MgAgCu (P4/nmm) by AM05 => ΔHf -0.08 eV per atom
TaAlN (P4/nmm, tetragonal) by GGA-PBEsol => ΔHf -0.68 eV per atom